At the HSEsol level, a (110) slab of TaP (tantalum monophosphide) [I41md, #109] (8.3 Å film) (remark: doubtful: the step to a band edge, which was taken from another method's bands, may not hold here) shows an ionization potential (IP) of 4.25 eV.
According to DFT-PBE, a (110) thin film of GaN (gallium(III) nitride) (about 11 Å thick, with In for the outermost Ga) has an ionization potential (IP) of 4.65 eV.
At the HSE06@PBE level, the (110) surface of orthorhombic tridymite (SiO2) [C2221] (4.4 Å film) shows an ionization potential (IP) of 9.71 eV. When SiO2 (amorphous) is measured, the ionisation energy is 9.4 eV.
According to HSEsol, a (11-20) thin film of CuLaO2 (about 8 Å thick, with Y for the outermost La) has an ionization potential (IP) of 5.61 eV.
According to rev-vdW-DF2, a freestanding sheet of MoSeTe [P-3m1, #164] (1 layer) (remark: doubtful) has an ionization potential (IP) of 4.99 eV.
According to RPBE, the (11-20) surface of BeZnSe2 [P3m1] (5.8 Å film) has an ionization potential (IP) of 5.89 eV.
According to HSE06+D3(BJ), the (11-20) surface of CdScInO4 [R3m] (7.0 Å film) has an ionization potential (IP) of 6.53 eV.
At the DFT-PBE level, a freestanding sheet of AlGa3In4Se4Te4 (remark: doubtful) shows an ionization potential (IP) of 5.04 eV.
At the SCAN level, a freestanding sheet of Ge4STe3 shows an ionization potential (IP) of 4.45 eV.
According to DFT (r2SCAN), a (100) slab of Cd2SSe [Pmn21, #31] (4.3 Å film) has an ionization potential (IP) of 6.11 eV.
According to DFT (LDA), a (11-20) slab of AlGaNP [P3m1, #156] (5.3 Å film) has an ionization potential (IP) of 5.61 eV.
At the PBE+D3(BJ) level, a freestanding sheet of InSe (indium(II) selenide) [R3m, #160] (1 layer) shows an ionization potential (IP) of 6.00 eV.